Computed values

r2SCAN meta-GGA predicts that beta-V2N (P-31m) has a line resistivity at 8 nm linewidth and 300 K (square cross-section, r2SCAN with any spin-orbit coupling correction) of 39.9 uOhm cm, a τ_Drude (300 K, r2SCAN, SOC-corrected where applicable) of 10.5 fs, a ρ_ph(77 K) from Ziman's resistivity formula of 3.31 uOhm cm, a Drude plasma frequency from r2SCAN, SOC-corrected where applicable of 3.54 eV, a d ln ρ_e-ph/dT at T = 300 K (r2SCAN, SOC-corrected where applicable) of 0.409 % per K and a resistivity along the most resistive direction divided by that along the least resistive (r²SCAN, any spin-orbit correction included) of 1.37.